Simulation summary

crystal	symmetry	method	result
FLaMo₂O₇	P2/c	r²SCAN shifted to the HSE06 gap	long-wavelength refractive index 1.96; optical dielectric constant 3.83; optical constant n at 589 nm 2.01; long-wavelength birefringence 0.030; birefringence at 589 nm 0.037; ν_d 25
IO₅Rb₄	I4	r2SCAN meta-GGA	hole effective mass m_h* in the (001) plane 42 m_e; hole mass parallel to the c-axis 14 m_e
La₅Sc₃	Cmmm	r2SCAN meta-GGA	bulk modulus B 32 GPa
AgF₄MgNa	Imma	HSE06 hybrid DFT	theoretical band-gap energy 4.17 eV